First-principles data

We ran ωB97X-D3(BJ) on the transition state of the gas-phase ligand metathesis of RuCl4 with GeH4 yielding RuHCl3 and GeH3Cl (on the S = 0 spin surface) (remark: spin-contaminated) and found that its forming Ge–Cl bond length is 2.86 Å and its Ge–Cl Mayer bond order (forming bond) is 0.16.
We ran ωB97X-D3(BJ) on the transition state for the gas-phase protolysis reaction GeCl4 + HN(CH3)2 → GeCl3N(CH3)2 + HCl (on the S = 0 spin surface) and found that its d(Ge–Cl) of the breaking bond is 3.20 Å, its Ge-Cl Mayer bond order (breaking bond) is 0.19, its d(H–N) of the breaking bond is 1.15 Å, its H-N Mayer bond order (breaking bond) is 0.60, its forming Ge–N bond length is 1.90 Å and its Ge–N Mayer bond order (forming bond) is 0.82.